compound; space group; system; functional; remark; result
AlN (aluminum nitride); -; Sc–Li defect pair (Sc(Al)–Li(Al)), charge +1, spin 3/2, about Cs symmetry, nucleus: N with 3 Al at 1.91 to 1.94 Å and 1 Li at 2.11 Å, with the most spin; PBEsol on HSE06 geometries; -; "isotropic hyperfine parameter A_iso of ¹⁴N 4.12 MHz; nitrogen-14 anisotropic hyperfine parameter (A∥ − a)/2 7.84 MHz; quadrupolar coupling constant C_Q for nitrogen-14 3.47 MHz; Voronoi spin population of the atom 0.539 electrons"
wurtzite GaN; P63mc; Li on Ga's site next to interstitial Li, charge 0, spin 1/2, about Cs symmetry, nucleus: N with 4 Ga at 1.93 to 1.95 Å, 2.98 Å from the atom with the most spin, mean of 2 alike; r2SCAN on HSE06 geometries; in a test radical the isotropic part was over 25% off the all-electron value; "isotropic hyperfine parameter A_iso of ¹⁴N 4.32 MHz; nitrogen-14 anisotropic hyperfine parameter (A∥ − a)/2 3.34 MHz"